Computed values

compound, system, functional, remark, "C 1s core-level binding energy (CLBE, from the surface's pre-adsorption vacuum level, aligned to one measured peak) [eV]"
"hydroxylated monoclinic HfO2(-111), with 2.3 terminal OH and 2.3 bridging OH per nm²", "C atom (in C8H18HfO2; bonded to O and 3 C; one of 2 alike) of the adsorbed product of the step O-H* + O-Hf(OtBu)3* → (O)2Hf(OtBu)2* + tBuOH (earlier: Hf(OtBu)4 binds at O-H and loses OtBu as tBuOH), coverage 0.76 per nm²", HSE06 ΔSCF on r2SCAN+rVV10 geometries, "its lab check passed, but had no case like this; the product may have lower forms", 291.45
amorphous Al2O3 with a surface OH density of 7.2 nm⁻², "C atom (in C11H24N3Zr; bonded to H, 2 C and Zr; one of 5 alike) of reacted ZrCp(NMe2)3 (turned into C11H24N3Zr (with H from the slab, on O)), adsorption density 0.45 nm⁻²", r2SCAN ΔSCF on r2SCAN+rVV10 geometries, "its lab check passed, but had no case like this; one small patch, and a learned potential made the glass; the surface is metastable, as it has a lower form; other products may be lower", 290.36
α-cristobalite SiO2(101) with 4.9 Q³ silanols/nm², "C atom (in C5H5Mn; bonded to H, 2 C and Mn; one of 5 alike) of the adsorbed product of the step O-H* + MnCp2 → O-Mn(C5H5)* + CpH, adsorption density 0.61 nm⁻²", r2SCAN ΔSCF on r2SCAN+rVV10 geometries, "its lab check passed, but had no case like this; the product may have lower forms", 289.71
clean β-Si3N4(10-10) surface, "C atom (bonded to 2 O and C, and to Si of the surface) of intact adsorbed acetic acid, adsorption density 0.76 nm⁻²", r2SCAN ΔSCF on r2SCAN+rVV10 geometries, "its lab check passed, but had no case like this; at best metastable, as a reacted form is lower; a bond of the surface opens", 292.49